First-principles data

At the r2SCAN+rVV10 level, AuCuZnAl in F-43m shows an E_form of -0.21 eV per atom. According to rVV10, Ca2CuZn in R3m, #160 has an E_form of -0.18 eV per atom.